First-principles data

| formula | space group | method | result |
|---|---|---|---|
| manganese indium oxide (Mn₃InO₅) | R3m | r²SCAN+U | largest atomic moment 4.03 μB; magnetisation 0.00 T |
| Mn₃O₂F₂ | C2/m | r2SCAN meta-GGA | volume 12.8 Å³ per atom |